Calculated properties

MACE-MPA-0 (machine-learned potential) gives SrEu3O4 in Pm-3m a polycrystalline longitudinal sound velocity of 4.721 km/s, a S-wave velocity of the polycrystalline material of 2.817 km/s and a Debye temperature from elastic constants of 362.6 K.
GGA-PBE predicts that Dy₃Co₆In₅ in Immm has a formation energy per atom of -0.19 eV/atom.
GGA-PBEsol predicts that CaSrPb₂O₆ in P4/mmm has a formation energy per atom of -1.62 eV/atom.
vdW-DF2 predicts that ordered Cd₀.₅Zn₀.₅Se in P3m1 has an elastic stiffness coefficient c33 of 78.10 GPa, an elastic stiffness coefficient c44 of 13.07 GPa, a Voigt-Reuss-Hill Poisson ratio ν_VRH of 0.334, a polycrystalline longitudinal sound velocity of 3.622 km/s, a S-wave velocity of the polycrystalline material of 1.809 km/s and a Debye temperature from elastic constants of 195.5 K.